Computed values

Calculations on a neutral Ga-on-Co antisite in SnGa<sub>2</sub>Co<sub>2</sub> (P-3m1) (30-atom cell) with HSE yield a DOS near E<sub>F</sub> (about ±0.4 eV) of 0.323 states/eV per atom.
With PBEsol+DMFT, we obtain for Pb<sub>2</sub>CoLaSi (Fmm2) a maximum dynamically screened moment of a d shell in the paramagnetic state of 0.115 Bohr magnetons, a max. instantaneous d moment of 1.367 Bohr magnetons and a QP mass enhancement of 1.181.
With EAM (force field), we obtain for Zr2AlFe7Au2 (Cmm2) (close pair) a pair binding energy (negative = bound) of 0.024 eV.
Calculations on the (100) surface of RbNa2Bi (Pmmn) (10.9 Å film) with HSE yield a calculated bandgap energy of 0.52 eV.
With HSE, we obtain for ZnCdMgSe<sub>3</sub> (Imm2) a calculated bandgap energy of 2.28 eV.
With GGA-PBEsol, we obtain for ZrMn3In6 (Pm) a volume of 19.2 Å³ per atom.
Calculations on the (100) surface of RuCo2CuAl4 (I4/mmm) (9.8 Å film) with r2SCAN+rVV10 yield a workfunction of 5.01 eV.
Calculations on a (11-20) slab of Co<sub>2</sub>La (P6/mmm) (5.8 Å film) with HSE (remark: doubtful: it includes the strain energy of another functional's geometry) yield a specific surface energy of 0.91 J/m2.